Cd3SO6 [P21/m] by mBJ (remark: doubtful) → hole effective mass (harmonic mean over directions) 1.058 m_0